Calculated properties

Calculations on Cd diffusion via vacancies in Al2Pt (Fm-3m, no. 225) (replacing aluminum, with an aluminum-site vacancy as its partner) with r2SCAN yield a net Bader charge of the Cd atom in the transition state of 0.37 e, a magnetic moment of Cd at the transition state of 0 μB, a relaxation volume at the saddle point of 2.8 Å^3, a shortest Cd–Pt separation in the transition-state geometry of 2.67 Å and a shortest Cd–Al separation in the transition-state geometry of 2.97 Å.
With r2SCAN, we obtain for one added atom of cadmium in TiC (Fm-3m, no. 225) (in a C site, the original C pushed off it) a Bader charge on Cd of -0.07 e, a magnetic moment on the Cd atom of 0 μB, a relaxation volume of 22.6 Å^3, a minimum Cd-C distance of 2.33 Å and a minimum Cd-Ti distance of 2.41 Å.